Simulation summary

HSE06 on r²SCAN+rVV10 geometries predicts that a free-standing (101) film of 8 cation layers cut from polar orthorhombic (Pca21) HfO2 (polar axis c, in-plane lattice relaxed, with areas as cut, with 1 × (OH⁻ added on the positive face and H⁺ added on the negative face) per 36 Å² cell) (remark: not checked against measurements; rough, as the bare film leaves this phase) has an energy change from the bare film (per pair of charges put on the faces, taking up H2O, negative if favorable) of 0.405 eV.

r²SCAN on r²SCAN+rVV10 geometries predicts that a free-standing (011) film of 8 cation layers cut from polar orthorhombic (Pca21) Hf0.5Zr0.5O2 (polar axis c, Hf and Zr in alternate planes, with 1 × (F⁻ added on the positive face and O replaced by F on the negative face) per 37 Å² cell) (remark: not checked against measurements; rough, as the bare film leaves this phase) has an energy change from the bare film (per pair of charges put on the faces, taking up HF and giving off H2O, negative if favorable) of -2.123 eV.

PBEsol on r²SCAN+rVV10 geometries predicts that an unsupported (001) nanosheet comprising 3 cationic layers of orthorhombic Pca21-ZrO<sub>2</sub> (c-axis polarization, per 27 Å² cell: 1 extra F⁻ on the positive side, 1 F in place of O on the negative side) (remark: not checked against measurements; rough, as the bare film leaves this phase) has an energy change from the bare film (per pair of charges put on the faces, taking up HF and giving off H2O, negative if favorable) of -1.363 eV.